{"formula": "CHCCCHCCHO(a) → CHCCCHCCO(a) + H(a) on the Ir(100) facet", "xc": "rev-vdW-DF2", "C-H separation at the saddle point for the dissociating bond [Å]": 1.45, "ν_imag of the transition state (magnitude, slab frozen) [cm-1]": 183, "net atomic Bader charges summed over the adsorbate in the transition state [e]": -0.74, "zero-point energy correction to the forward activation energy [eV]": -0.18}
{"formula": "Rh(hfac)(CO)₂* → Rh(CF₃C(O)CC(CF₃)O)(CO)₂* + H* step on a rhodium(111) surface precovered with 7.6 oxygen atoms per nm²", "case": "1.57 nm² cell, hfac: hexafluoroacetylacetonate", "xc": "rev-vdW-DF2", "remark": "the layer has a lower arrangement that the search missed; the barrier may be too high, as the path starts above the reactants' lowest state; the surface itself rearranges; the layer rearranges into a higher form than its reference, and a lower one may exist; the search may have missed a lower arrangement of the layer", "C-H separation at the saddle point for the dissociating bond [Å]": 1.73, "ν_imag of the transition state (magnitude, slab frozen) [cm-1]": 583, "net atomic Bader charges summed over the adsorbate in the transition state [e]": -0.38, "zero-point energy correction to the forward activation energy [eV]": -0.19}
{"formula": "CH₃CH₂OH* → CH₃CHOH* + H* step on an Ru(0001) slab with 3.1 Me-amd per nm² already adsorbed", "case": "1.59 nm² cell, Me-amd: N,N'-dimethylacetamidinate", "xc": "rev-vdW-DF2", "C-H separation at the saddle point for the dissociating bond [Å]": 1.54, "ν_imag of the transition state (magnitude, slab frozen) [cm-1]": 952, "net atomic Bader charges summed over the adsorbate in the transition state [e]": -0.26, "zero-point energy correction to the forward activation energy [eV]": -0.18}